Simulation summary

BaGa2Se4 (space group Cccm) (temperature: 300) was studied in Boltzmann equation in PET-MAD, on a structure that the potential relaxed and DFT didn't, where its orientationally averaged κ_ph at T = 300 K from the BTE with MLIP force constants equals 2.21 W m⁻¹ K⁻¹, its MLIP-BTE lattice thermal conductivity κ_L in the best-conducting direction at 300 K equals 3.70 W m⁻¹ K⁻¹, its MLIP-BTE phonon thermal conductivity at 300 K, minimised over all directions equals 1.39 W m⁻¹ K⁻¹, its ratio of maximum to minimum directional lattice thermal conductivity at 300 K from the Boltzmann transport equation with a machine learning interatomic potential equals 2.67, its isotopically pure mean κ_L at 300 K (MLIP, BTE) equals 2.25 W m⁻¹ K⁻¹ and its MLIP-BTE average phonon linewidth normalized by frequency at 300 K equals 1.7 %.